Calculated properties

(-111)-oriented monoclinic HfO2 after surface hydroxylation (2.3 × 10¹⁴ terminal and 2.3 × 10¹⁴ bridging OH groups/cm²), C atom (bonded to O and Co; C-O 1.16 Å, C-Co 1.73 Å) of intact adsorbed Co(CO)3(NO), adsorbed at an areal density of 0.76/nm² by PBEsol ΔSCF on r²SCAN+rVV10 geometries (remark: its lab check passed, but had no case like this; a bond of the surface opens; less sure, as electrons probably drifted into a level that the hole pulls down) => EB(C 1s) (adsorbate-free surface E_vac = 0, calibrated to one experimental line) 291.94 eV